DFT results

r2SCAN-D4//ωB97X-D3(BJ) predicts that the gas-phase dissociative electron attachment e⁻ + Ta(O)H(OiPr)2 → Ta(O)H(OiPr)⁻ + OiPr (remark: not checked against measurements) has a thermochemical onset at 0 K of 4.33 eV.